WC predicts that CaHgNaSb [F-43m] has a mean electron mass of 0.16 electron masses.

optB88-vdW predicts that Li2Se3Ti [Imm2] (remark: doubtful) has a mean electron mass of 1.83 electron masses.

SOGGA11 predicts that LiBSe2 [I-42d] has a mean electron mass of 0.37 electron masses.

TASK predicts that LiBrF4 [I-4] has a mean electron mass of 3.59 electron masses.

r2SCAN gives Ba4N2Se [Cmcm] a mean electron mass of 0.57 electron masses.

rVV10 predicts that YLu2F3Br6 [C2/m] has a mean electron mass of 0.66 electron masses.

PBEsol predicts that PbZn4SSe4 [I-4m2] has a mean electron mass of 0.46 electron masses.

rVV10 predicts that Ge2Se3Sn2Te [Pm] has a mean electron mass of 0.30 electron masses.

WC gives Cu2CdSiS2Se2 [C2] a mean electron mass of 0.11 electron masses.

r2SCAN predicts that K2VCl3F [Immm] (remark: not the ground state; doubtful) has a mean electron mass of 0.97 electron masses.

PBEsol predicts that KLaSSe [R3m] has a mean electron mass of 0.64 electron masses.

vdW-DF-cx gives In2AlAs2P [Cm] a mean electron mass of 0.06 electron masses.